We ran r2SCAN meta-GGA on Cu<sub>2</sub>MgCa<sub>2</sub> in Immm and found that its E<sub>f</sub> is -0.10 eV/atom.